| crystal | space group | method | remark | result |
|---|---|---|---|---|
| Zn3Se2S | Pm, #6 | DFT (PBEsol) | - | energy of formation -0.70 eV/atom |
| Ga2CaSr2As4 | C2/m, #12 | r2SCAN meta-GGA | - | volume 25.3 Å³/atom |
| ZnPt2Sc | Fm-3m, #225 | r2SCAN meta-GGA | - | calculated band gap 0.00 eV |
| C6H14F2N2O10Sn2 | P-1, #2 | HSE06 hybrid DFT | doubtful | hole mass (harmonic mean over directions) 2.515 m_e |